DFT results

MgMnRh₂ [P4/mmm]
functional: r2SCAN
elastic modulus c11: 215 GPa
elastic modulus c12: 120 GPa
elastic modulus c13: 112 GPa
elastic modulus c33: 212 GPa
elastic modulus c44: 99.2 GPa
elastic modulus c66: 100 GPa

Y₆PdTe₂ [Pnma]
functional: r2SCAN+rVV10
density of states at the Fermi level: 0.64 per eV per atom

Mg6Ni16Ge7 [Fm-3m]
functional: r2SCAN
elastic modulus c11: 221 GPa
elastic modulus c12: 114 GPa
elastic modulus c44: 75.4 GPa

La₂PdScO₆ [C2/m]
functional: r2SCAN
ratio of bulk to shear moduli (K/G): 2.60
P-wave velocity VP: 5.94 km s⁻¹
transverse acoustic velocity: 2.99 km s⁻¹
Debye-averaged speed of sound: 3.36 km s⁻¹
Debye temperature TD: 422 K
minimum lattice contribution to the thermal conductivity: 1.2 W/mK

cobalt hexafluorosilicate [R3̄]
functional: r2SCAN+U
Bader volume averaged over Co sites: 9.2 Å³
Bader volume averaged over Si sites: 2.3 Å³
Bader volume averaged over F sites: 12.9 Å³

U2Ga3Al [P63/mmc]
functional: r2SCAN
reflectance at 450 nm: 54 %
reflectance at 550 nm: 60 %
reflectance at 633 nm: 57 %
reflectance at 650 nm: 56 %

Y₂InC [R3̄m]
functional: r2SCAN
mean imaginary part of the interband dielectric function from 800 to 2500 nm: 21

CrI₂F₂ [Cmmm]
functional: r2SCAN+U+rVV10
principal component of the electric field gradient at the chromium site: -1.90 ×10²¹ V/m²
η of the EFG at Cr: 0.77
Cr quadrupolar coupling constant CQ (absolute value): 6.88 MHz
highest NQR transition frequency for Cr: 3.76 MHz
principal component of the electric field gradient at the iodine site: -66.6 ×10²¹ V/m²
η of the EFG at I: 0.98

AuZn2 [Cmcm]
functional: r2SCAN
(ρλ)_max (worst transport axis): 11.1 ×10⁻¹⁶ Ω m²

BaSrCuGe [R3m]
functional: r2SCAN+rVV10
lightness in the CIE L*a*b* color space: 69
redness (a*): -1
b* (CIELAB color): 2
CIELAB chroma: 3

RbHgF₄ [C2/c]
functional: r2SCAN
me*: 22.00 mₑ

tin ditelluride [P6₃mc]
functional: r2SCAN+rVV10
(ρλ)_max (worst transport axis): 55.7 ×10⁻¹⁶ Ω m²

La8Ir3Te4S [R-3m]
functional: r2SCAN+rVV10
shear modulus: 25.9 GPa
modulus of elasticity in tension: 68.8 GPa
Poisson's ratio: 0.33
mass density: 7.67 g cm⁻³
hydrostatic bulk modulus: 66.7 GPa
universal anisotropic index: 0.05

Cs₃Cu₂SnBr₉ [P3̄m1]
functional: r2SCAN+rVV10
first-neighbor distance r(Cu–Br): 2.54 Å
first-neighbor distance r(Sn–Br): 2.73 Å
first-neighbor distance r(Cs–Br): 3.70 Å

Cu₂Ag₇ [I4/mmm]
functional: r2SCAN
heat of formation: 0.04 eV per atom

Ti2Ni2RhPtAl2 [P-4m2]
functional: r2SCAN
heat of formation: -0.83 eV per atom